crystal & theory & remark & relative total energy (P42/nmc phase taken as zero) [meV/atom] \\
\hline
baddeleyite (zirconium(IV) oxide) & LDA (VWN) & doubtful: it includes the strain energy of another functional's geometry & -18.89 \\